DFT results

Q: What does optB88-vdW//r2SCAN+rVV10 give for MoCl5 adsorbed on a full inhibitor layer of (dimethylamino)trimethylsilane (bound by SiMe3(NMe2) → SiC3H9* + C2H6N*; 0.7 per nm²) on dried non-crystalline SiO2 featuring exposed, strained Si sites and free OH groups at an areal density of 1.4 nm⁻² (supercell area of 1.45 nm²) (remark: not checked against measurements; one patch of a glass that a learned potential made; the slab has a lower form)?
A: The molecular adsorption energy (negative if bound) is -1.13 eV.

Task: estimate the r2SCAN+rVV10 result for dicarbonyl(methylcyclopentadienyl)(nitrosyl)molybdenum adsorbed on a full inhibitor layer of acetic acid (bound by AcOH + NH2* → C2H3O2* + NH3; 4.3 per nm²) on a-Si3N4 with an areal density of 4.3 per nm² for NH2 and 4.3 per nm² for NH (supercell area of 1.16 nm²) (remark: not checked against measurements; one patch of a glass that a learned potential made; the slab has a lower form).
Answer: molecular adsorption energy (negative if bound) -0.88 eV